Computed values

Within transition-state theory on r2SCAN+rVV10, MoCl5 adsorbed on amorphous Al<sub>2</sub>O<sub>3</sub> with 7.2 × 10¹⁴ F atoms/cm² (cell footprint 1.11 nm²) (remark: not checked against measurements; includes a rearrangement of the surface; one patch of a glass that a learned potential made; the adsorbed molecule has a nearly broken bond; the slab has a lower form) is found to have an activation energy of non-dissociative desorption at 250 °C (Arrhenius) of 1.50 eV, a log10 of the pre-exponential for desorption of the adsorbed molecule without reaction, in s⁻¹, at 250 °C of 17.7, a base-10 logarithm of the rate constant for desorption of the intact molecule in s⁻¹ at 150 °C of -0.1, a base-10 logarithm of the rate constant for desorption of the intact molecule in s⁻¹ at 250 °C of 3.3, a base-10 logarithm of the rate constant for desorption of the intact molecule in s⁻¹ at 350 °C of 5.6 and a base-10 logarithm of the rate constant for desorption of the intact molecule in s⁻¹ at 450 °C of 7.3.
Bis(hexafluoroacetylacetonato)copper adsorbed on a full inhibitor layer of (dimethylamino)trimethylsilane (bound by SiMe3(NMe2) + H* → SiC3H9* + C2H7N; 0.7 per nm²) on methylated amorphous SiO<sub>2</sub> with 2.8 Si-CH<sub>3</sub>/nm² and 1.4 OH/nm² (model of SiOCH) (cell footprint 1.45 nm²) was studied in transition-state theory on optB88-vdW//r2SCAN+rVV10 (remark: not checked against measurements; crowded by its periodic images; one patch of a glass that a learned potential made; the slab may have a lower form; with estimated vibrations), where its activation energy of non-dissociative desorption at 250 °C (Arrhenius) equals 1.24 eV, its base-10 logarithm of the rate constant for desorption of the intact molecule in s⁻¹ at 150 °C equals 3.7, its base-10 logarithm of the rate constant for desorption of the intact molecule in s⁻¹ at 250 °C equals 6.6 and its base-10 logarithm of the rate constant for desorption of the intact molecule in s⁻¹ at 350 °C equals 8.5.
Within transition-state theory on rev-vdW-DF2//r2SCAN+rVV10, tetrakis(dimethylamido)hafnium adsorbed on H-terminated Ru(0001) with one H atom in every fcc hollow (cell footprint 1.01 nm²) (remark: not checked against measurements; another reaction may be faster) is found to have an activation energy of non-dissociative desorption at 250 °C (Arrhenius) of 0.82 eV, a base-10 logarithm of the rate constant for desorption of the intact molecule in s⁻¹ at 150 °C of 10.4 and a base-10 logarithm of the rate constant for desorption of the intact molecule in s⁻¹ at 250 °C of 12.3.
Within transition-state theory on rev-vdW-DF2//r2SCAN+rVV10, MoOCl4 adsorbed on a full inhibitor layer of 3-hexyne (bound by hexyne → C6H9* + ½ H2; 2.8 per nm²), less one molecule per cell, on bare TiN(100) (1.78 nm² cell) (remark: not checked against measurements; its electronic state is in doubt; with estimated vibrations) is found to have an activation energy of non-dissociative desorption at 400 °C (Arrhenius) of 4.29 eV, a base-10 logarithm of the rate constant for desorption of the intact molecule in s⁻¹ at 250 °C of -22.4, a base-10 logarithm of the rate constant for desorption of the intact molecule in s⁻¹ at 400 °C of -13.2 and a base-10 logarithm of the rate constant for desorption of the intact molecule in s⁻¹ at 550 °C of -7.4.